Calculations on tetragonal IrCoAl2 (space group P4/mmm) (uniaxial [001] strain of +3.6%) with DFT-PBEsol yield a mean transverse strain of -1.094 %. Calculations on orthorhombic PtMnO4 (space group Cmmm) with DFT-r2SCAN (remark: doubtful: it includes the strain energy of another functional's geometry) yield a formation energy of -1.29 eV/atom. With SevenNet-l3i5 (machine-learned potential), we obtain for chalcopyrite CuAlTe2 (uniaxial [110] strain of +2.4%) a lowest optical phonon at the zone centre (negative if imaginary) of 57.58 cm⁻¹. With DFT-r2SCAN, we obtain for rhombohedral HfZr2Nb2N5 (space group R3m) ((0001) plane strained biaxially by -0.8%) a density of states within about 0.2 eV of the Fermi level of 0.331 states/eV per atom, an energy relative to the unstrained cell of 1.968 meV/atom and a mean in-plane stress, positive in tension of -3.637 GPa. Calculations on monoclinic Sn4S2SeTe (space group Pm) with DFT-r2SCAN yield a hole mass (harmonic mean over directions) of 0.247 m_e. Calculations on HgZnSSe (space group R3m) (-1.5% biaxial strain in the (0001) plane) with Stillinger-Weber (force field) yield an energy relative to the unstrained cell of 4.065 meV/atom and a mean in-plane stress, positive in tension of -1.798 GPa. Calculations on trigonal Zn5HgTe6 (space group P3m1) with DFT-PBE yield a hole mass (harmonic mean over directions) of 0.172 m_e. Calculations on Pb2ZrTiO6 (space group P4/mmm) (on the lattice of Ba2ZrTiO6) with DFT-PBEsol yield a lowest optical phonon at the zone centre (negative if imaginary) of -239.8 cm⁻¹. With PBE+D3(BJ), we obtain for BiSbTe3 (space group R3m) a volume of 32.5 Å³/atom. Calculations on cubic AgCu2Sn (space group F-43m) with r2SCAN+rVV10 yield a density of states within about 0.2 eV of the Fermi level of 0.209 states/eV per atom and a mean Fermi velocity of 12.87 10⁵ m/s. With DFT-PBE, we obtain for trigonal Sn2Si3Ge4C (space group P3m1) (4 GPa) (remark: doubtful: the k-mesh, or the interpolation on it, may be too coarse) a density of states at the Fermi level of 0.264 states/eV per atom. Calculations on monoclinic HfSi2Ge3 (space group Cm) with DFT-PBEsol yield a volume of 20.0 Å³/atom.